Computed values

Compound, System, Method, Remark, Result
bilayer of CdI2-type ZnBr2 on SnS2 with parallel layers in AbC/BcA stacking, "sites lettered from the bottom, anions in capitals, strained to a common lattice", DFT-LDA, not checked against measurements, energy difference ΔE from the AbC AbC configuration 8.06 meV per unit cell; d_int (distance between the layers' facing atomic planes) 3.059 Å; change in electrostatic potential from the bottom vacuum to the top vacuum 117.8 mV; wavenumber of the rigid-layer shear mode 14.8 cm^-1; rigid-layer LBM frequency 30.2 cm^-1
a bilayer of SnSSe (Se-Sn-S from the bottom) on ZrSe2 with its upper layer shifted 1/6 of the cell's long diagonal from AbC CaB stacking, "sites lettered from the bottom, anions in capitals, strained to a common lattice, AbC AbC is at 1/3", r2SCAN+rVV10, not checked against measurements, energy difference ΔE from the AbC AbC configuration 51.06 meV per unit cell; d_int (distance between the layers' facing atomic planes) 3.485 Å; change in electrostatic potential from the bottom vacuum to the top vacuum -220.7 mV